Calculated properties

With ωB97X-D3(BJ), we obtain for gaseous ScEt2(OH)⁺ (doublet, cation of: diethyl(hydroxo)scandium) a shortest Sc–C bond length (central atom to ligand) of 2.097 Å, a longest Sc–C distance from the central atom to a ligand of 2.510 Å, a Sc–O separation of 1.817 Å, a C–Sc–C interatomic angle of 118 degrees, a smallest C–Sc–O bond angle of 115 degrees and a maximum C-Sc-O angle of 122 degrees.
With ωB97X-D3(BJ), we obtain for gaseous ScPhCl2⁺ (doublet, rearranged, cation of: dichloro(phenyl)scandium) a shortest Sc–C distance of 2.583 Å and a shortest Sc–Cl distance of 2.232 Å.